crystal; symmetry; case; method; remark; result
initially bare amorphous HfO2, after adsorbing 0.8 HCl per nm²; -; 1.20 nm² cell; r2SCAN+rVV10; one patch of a glass that a learned potential made; number of broken back bonds in the cell 0.0
CF on amorphous Al2O3 with 7.2 OH/nm²; -; coverage 0.90 per nm², intact; r2SCAN+rVV10; "one small patch, and a learned potential made the glass; the surface is metastable, as it has a lower form; at best metastable, as a reacted form is lower in r2SCAN+rVV10; a bond of the surface opens"; "deformation energy of the surface 3.64 eV; deformation energy of the adsorbate 0.20 eV; interaction energy of the deformed adsorbate and surface -5.53 eV; nonlocal dispersion term of the adsorption energy -0.14 eV; zero-point energy change on adsorption 0.11 eV; highest harmonic wavenumber of the adsorbate 1347 cm-1"
hydroxylated monoclinic-phase ZrO2 (-111), bridging OH site density 4.5 per nm²; -; reaction O-H* + Hf(NMe2)4 → O-Hf(NMe2)3* + HNMe2 (first ligand exchange), 1.33 nm² cell; RPBE//r2SCAN+rVV10; r2SCAN+rVV10 missed its lab check on barriers; "activation barrier (from the adsorbed state) 0.27 eV; transition-state energy (relative to the separated reactants) 1.09 eV; reverse barrier (from the adsorbed products) 0.72 eV; overall barrier (largest rise from any state to a later one, desorption included) 1.09 eV"
hexafluorobutadiene adsorbed on bare Ni(111); -; coverage 1.20 per nm², intact; r2SCAN+rVV10; -; "shortest bond from adsorbate F to surface Ni 2.19 Å; shortest bond from adsorbate C to surface Ni 1.90 Å; largest change in C-C bond length on adsorption 0.164 Å; largest change in C-F bond length on adsorption 0.124 Å"
gas-phase dissociative ionization e⁻ + SnH3(OMe) → SnH3 + OCH3⁺ (rearranged) + 2 e⁻; -; -; ωB97M-V//ωB97X-D3(BJ); not checked against measurements; thermochemical threshold energy at 0 K 10.39 eV
low-density amorphous structure of InGaZnO4 at 4.75 grams per cubic centimetre; -; "O atom (neighbours Ga at 1.83 Å (which has 4 O), Zn at 1.86 Å (3 O), Ga at 1.92 Å (3 O); 2.27 Å from the defect) at an O vacancy (charge 0; the missing O was bonded to 1 In, 1 Ga and 1 Zn; nearest metals Ga at 1.5 Å, In at 1.9 Å, Zn at 2.2 Å, Ga at 3.3 Å and Ga at 3.4 Å), 1 eV broadening, energy scale calibrated to ZnO's measured peak"; r2SCAN with a full core hole; "such values missed their lab check; a learned potential made the glass"; "onset of the O K-edge absorption (where the cross-section reaches 0.25 Mb) 532.12 eV; centroid of the O K-edge absorption (over 528 to 548 eV) 538.70 eV; peak energy of the O K-edge absorption (1st of 2 peaks) 534.4 eV; peak energy of the O K-edge absorption (2nd of 2 peaks) 537.9 eV"
trinickel silicide; Pm-3m; diffusion of interstitial fluorine, under 1 bar each of HF and H2, as if the solution stayed dilute and no compound formed; r2SCAN + harmonic transition-state theory; not checked against measurements; "log10 of the permeability in atoms/(m s) (100 °C) -56.4; log10 of the permeability in atoms/(m s) (400 °C) -23.1; log10 of the permeability in atoms/(m s) (800 °C) -7.6"
loss of one H atom from adsorbed CCCHCC to the Al/Co-terminated CoAl(110) surface, leaving CCCCC* and H*; -; -; RPBE//rev-vdW-DF2; not checked against measurements; reaction energy (each species adsorbed separately) 0.85 eV